| crystal | system | theory | remark | result |
|---|---|---|---|---|
| amorphous HfO2 with 6.7 OH per nm² after the reaction O-H* + CoCp2 → O-Co(C5H5)* + CpH | H2 adsorbed, in-plane cell area 1.19 nm², pressure of the gas 10 Pa | transition-state theory on optB88-vdW//r2SCAN+rVV10 | not checked against measurements; one patch of a glass that a learned potential made; the precursor's own reaction is doubtful; the reference surface relaxed to a lower form | log10 of the equilibrium fractional coverage by the intact molecule, ignoring reactions (250 °C) -7.3 |
| amorphous SiO2 with 4.1 OH per nm² | trihydrido(trimethylamine)aluminium adsorbed, 1.45 nm² cell, gas at 10 Pa | transition-state theory on rev-vdW-DF2//r2SCAN+rVV10 | not checked against measurements; one patch of a glass that a learned potential made; the slab has a lower form | log10 of the equilibrium fractional coverage by the intact molecule, ignoring reactions (250 °C) -2.7 |
| amorphous TiO2 with an OH density of 4.1 per nm², holding the product of O-H* + MoOCl4 → O-MoOCl3* + HCl | H2 adsorbed, in-plane cell area 1.46 nm², pressure of the gas 10 Pa | transition-state theory on HSE06-D3(BJ)//r2SCAN+rVV10 | not checked against measurements; one patch of a glass that a learned potential made | log10 of the equilibrium fractional coverage by the intact molecule, ignoring reactions (250 °C) -7.3 |
| bare tungsten(110) | dimethylbis(methylcyclopentadienyl)hafnium adsorbed on a full inhibitor layer of acetic acid (bound by AcOH → C2H3O2* + ½ H2; 7.4 per nm²), in-plane cell area 1.48 nm², pressure of the gas 10 Pa | transition-state theory on optB88-vdW//r2SCAN+rVV10 | not checked against measurements; its electronic state is in doubt; with estimated vibrations | log10 of the equilibrium fractional coverage by the intact molecule, ignoring reactions (250 °C) -9.4 |
| TiN(100) (clean surface) | MoO2Cl2 adsorbed on a full inhibitor layer of 2,2,6,6-tetramethyl-3,5-heptanedione (enol) (bound by Hthd → C11H19O2* + ½ H2; 1.7 per nm²), in-plane cell area 1.78 nm², pressure of the gas 10 Pa | transition-state theory on r2SCAN+rVV10 | not checked against measurements; it binds more strongly between the inhibitors; its electronic state is in doubt; the adsorbed precursor is ionized, so this holds only at about one per cell; with estimated vibrations | log10 of the equilibrium fractional coverage by the intact molecule, ignoring reactions (400 °C) -1.9 |
| Cu(100), with half a layer of Cl in fourfold hollows (c(2×2)) | Mo(CO)6 adsorbed, 1.01 nm² cell, gas at 10 Pa | transition-state theory on optB88-vdW//r2SCAN+rVV10 | not checked against measurements | log10 of the equilibrium fractional coverage by the intact molecule, ignoring reactions (250 °C) -8.7 |
| 4H-SiC(0001), with one OH on each top Si atom | (cyclopentadienyl)tris(dimethylamido)hafnium adsorbed, 0.98 nm² cell, gas at 10 Pa | transition-state theory on HSE06-D3(BJ)//r2SCAN+rVV10 | not checked against measurements; on the hexagonally stacked one of this polytype's two terraces | log10 of the equilibrium fractional coverage by the intact molecule, ignoring reactions (250 °C) -8.5 |
| bare Ru(0001) | tetrakis(dimethylamido)hafnium adsorbed on a full inhibitor layer of diethyl disulfide (bound by Et2S2 → 2 C2H5S*; 2.5 per nm²), less one molecule per cell,, 1.57 nm² cell, gas at 10 Pa | transition-state theory on optB88-vdW//r2SCAN+rVV10 | not checked against measurements; with estimated vibrations | log10 of the equilibrium fractional coverage by the intact molecule, ignoring reactions (250 °C) -7.6 |
| Mo(110)-(2×1)-O (0.5 ML, threefold hollow sites) | tetrakis(dimethylamido)hafnium adsorbed on a full inhibitor layer of butanethiol (bound by BuSH → C4H9S* + ½ H2; 5.0 per nm²), in-plane cell area 1.82 nm², pressure of the gas 10 Pa | transition-state theory on rev-vdW-DF2//r2SCAN+rVV10 | not checked against measurements; with estimated vibrations | log10 of the equilibrium fractional coverage by the intact molecule, ignoring reactions (250 °C) -10.3 |
| amorphous Si3N4 with 4.3 NH2 and 4.3 NH per nm² | HfCl4 adsorbed on a full inhibitor layer of octylphosphonic acid (bound by OctPO3H2 + NH2* → PC8H18O3* + NH3; 4.3 per nm²), less one molecule per cell,, 1.16 nm² cell, gas at 10 Pa | transition-state theory on ωB97M-V//r2SCAN+rVV10 | not checked against measurements; one patch of a glass that a learned potential made; the reference layer relaxed to a lower form; the slab has a lower form; with estimated vibrations | log10 of the equilibrium fractional coverage by the intact molecule, ignoring reactions (250 °C) -9.4 |
| amorphous MoO3 with 4.1 OH per nm² (a model of molybdenum's native oxide) | bis(ethylcyclopentadienyl)ruthenium adsorbed on a full inhibitor layer of pyridine (bound by pyridine → C5H4N* + H*; 2.0 per nm²), 1.46 nm² cell, gas at 10 Pa | transition-state theory on rev-vdW-DF2//r2SCAN+rVV10 | not checked against measurements; a structure isn't fully relaxed; one patch of a glass that a learned potential made; with estimated vibrations | log10 of the equilibrium fractional coverage by the intact molecule, ignoring reactions (250 °C) -5.9 |